Simulation summary

HSE12+SOC gives the (110) face of Hf₂Zn₂Ga (Cmmm) (slab thickness = 4.0 Å) (remark: doubtful) a WF of 4.13 eV. hybrid DFT (HSE06) predicts that the (112̄0) face of Ru₂CoNi₂Al₃ (R3m) (slab thickness = 4.1 Å) has a WF of 4.63 eV. DFT-PBEsol gives the (112̄0) face of RuRhCoAl (P3m1) (slab thickness = 6.8 Å) a WF of 4.46 eV. hybrid DFT (HSE06) predicts that a (110) film of TiNbVIr (about 13 Å thick, with Co for the outermost Ir) has a WF of 4.30 eV. hybrid DFT (HSE06) gives the (100) surface of Hf4AlP (I422) (9.8 Å film) a WF of 3.11 eV. DFT (r2SCAN) predicts that the (110) face of ordered TiGe₀.₅Si₁.₅ (Pmm2) (slab thickness = 9.0 Å) has a WF of 3.94 eV. hybrid DFT (HSE06) gives the Sb_W defect (next to 4 S and 2 Se) in a sheet of WSSe (with 25% antimony) (remark: doubtful: the k-mesh, or the interpolation on it, may be too coarse) a WF of 5.27 eV. hybrid DFT (HSE06) predicts that the (110) face of Pt₈Ge (I4/mmm) (slab thickness = 11.7 Å) has a WF of 5.51 eV. r²SCAN+SOC predicts that the (111) face of Rh₃Ga (Pm3̄m) (slab thickness = 10.9 Å) has a WF of 4.90 eV. hybrid DFT (HSE06) predicts that the (112̄0) face of Sc₄Ag₂CuAl (R3̄m) (slab thickness = 4.7 Å) has a WF of 3.68 eV. vdW-DF3-opt2 predicts that the (110) face of LiScIrSb (F4̄3m) (slab thickness = 9.0 Å) has a WF of 2.87 eV. DFT-PBEsol predicts that the (11-20) surface of Ir3Co4 (R3m) (6.6 Å film) has a WF of 4.69 eV. DFT (r2SCAN) gives the (001) face of FePd₃Cu (Cmcm) (slab thickness = 7.7 Å) a WF of 4.70 eV. DFT (LDA) gives the I_Se defect (2-fold site) in a sheet of SbGaSe₂Te (site fraction 1/8) (remark: doubtful) a WF of 5.24 eV. GAM gives the (110) face of HgGeSb₂ (I4̄2d) (slab thickness = 6.7 Å) a WF of 4.58 eV. hybrid DFT (HSE06) gives the (100) face of VPd (P4/nmm) (slab thickness = 18.3 Å) (remark: doubtful: a missing or small moment may come from starting with too little spin, or none) a WF of 4.01 eV.